At the r2SCAN meta-GGA level, LaZnSnH (P4/nmm) shows a Sn 5s orbital occupancy per atom of 1.5, a DOS-weighted average of E − E_F over occupied Sn 5s states of -7.91 eV, a Sn 5p orbital occupancy per atom of 3.4, a DOS-weighted average of E − E_F over occupied Sn 5p states of -2.77 eV, a H 1s orbital occupancy per atom of 1.1 and a DOS-weighted average of E − E_F over occupied H 1s states of -4.56 eV.
According to r2SCAN+U, Li2CoGeO4 (Pc) has a Co 3d orbital occupancy per atom of 7.2, a centre of gravity of the occupied Co 3d states with respect to the top of the valence band of -2.37 eV, a Ge 4s orbital occupancy per atom of 0.5, a centre of gravity of the occupied Ge 4s states with respect to the top of the valence band of -7.42 eV, a Ge 4p orbital occupancy per atom of 1.0 and a centre of gravity of the occupied Ge 4p states with respect to the top of the valence band of -4.65 eV.
According to r2SCAN meta-GGA, Rb2CuAuH6 (I4/mmm) has a H 1s orbital occupancy per atom of 1.4 and a centre of gravity of the occupied H 1s states with respect to the top of the valence band of -3.80 eV.
According to r2SCAN+rVV10, CeOBr2 (P2_1/m) has a Br 4p orbital occupancy per atom of 5.2 and a centre of gravity of the occupied Br 4p states with respect to the top of the valence band of -1.24 eV.
According to r2SCAN meta-GGA, ScTiCo2Sb2 (Pmn2_1) has a Sc 3d orbital occupancy per atom of 1.9, a DOS-weighted average of E − E_F over occupied Sc 3d states of -1.76 eV, a Ti 3d orbital occupancy per atom of 2.9, a DOS-weighted average of E − E_F over occupied Ti 3d states of -1.47 eV, a Co 3d orbital occupancy per atom of 8.1 and a DOS-weighted average of E − E_F over occupied Co 3d states of -1.18 eV.
According to r2SCAN+rVV10, La5Sn2OSe (P4/mmm) has a Sn 5p orbital occupancy per atom of 3.0, a DOS-weighted average of E − E_F over occupied Sn 5p states of -1.63 eV, an O 2p orbital occupancy per atom of 4.6, a DOS-weighted average of E − E_F over occupied O 2p states of -5.50 eV, a Se 4p orbital occupancy per atom of 4.5 and a DOS-weighted average of E − E_F over occupied Se 4p states of -4.04 eV.
At the r2SCAN meta-GGA level, FeRh3Al4 (P4/mmm) shows a Fe 3d orbital occupancy per atom of 7.0, a DOS-weighted average of E − E_F over occupied Fe 3d states of -1.86 eV, a Rh 4d orbital occupancy per atom of 8.5, a DOS-weighted average of E − E_F over occupied Rh 4d states of -3.36 eV, an Al 3p orbital occupancy per atom of 2.1 and a DOS-weighted average of E − E_F over occupied Al 3p states of -4.46 eV.
According to r2SCAN meta-GGA, MnPt6Al5 (C2/m) has a Mn 3d orbital occupancy per atom of 5.5, a DOS-weighted average of E − E_F over occupied Mn 3d states of -3.44 eV, a Pt 5d orbital occupancy per atom of 9.1, a DOS-weighted average of E − E_F over occupied Pt 5d states of -4.38 eV, an Al 3p orbital occupancy per atom of 2.3 and a DOS-weighted average of E − E_F over occupied Al 3p states of -5.12 eV.
According to r2SCAN meta-GGA, Cs3Al2F9 (P63/mmc) has a Cs 5p orbital occupancy per atom of 5.9, a centre of gravity of the occupied Cs 5p states with respect to the top of the valence band of -4.12 eV, an Al 3p orbital occupancy per atom of 0.5, a centre of gravity of the occupied Al 3p states with respect to the top of the valence band of -2.87 eV, a F 2p orbital occupancy per atom of 5.7 and a centre of gravity of the occupied F 2p states with respect to the top of the valence band of -1.33 eV.
According to r2SCAN meta-GGA, MgNi12B5 (Immm) has a Ni 3d orbital occupancy per atom of 8.8, a DOS-weighted average of E − E_F over occupied Ni 3d states of -2.23 eV, a B 2p orbital occupancy per atom of 2.7 and a DOS-weighted average of E − E_F over occupied B 2p states of -5.36 eV.
At the r2SCAN meta-GGA level, Ni7Pd3 (C2/m) shows a Ni 3d orbital occupancy per atom of 8.8, a DOS-weighted average of E − E_F over occupied Ni 3d states of -2.16 eV, a Pd 4d orbital occupancy per atom of 9.3 and a DOS-weighted average of E − E_F over occupied Pd 4d states of -3.63 eV.
According to r2SCAN+rVV10, C6H6Cl2N2Pt (P2_1/c) has a H 1s orbital occupancy per atom of 0.6, a centre of gravity of the occupied H 1s states with respect to the top of the valence band of -6.49 eV, a Cl 3p orbital occupancy per atom of 5.5 and a centre of gravity of the occupied Cl 3p states with respect to the top of the valence band of -2.07 eV.